{"compound": "isolated neutral Ru–Bi atom pair", "system": "b = 0 trajectory on the lowest electronic state found, as a function of relative translational energy", "method": "scalar-relativistic CCSD(T)", "remark": "not checked against measurements", "distance of closest approach (at 300 eV) [Å]": 1.010}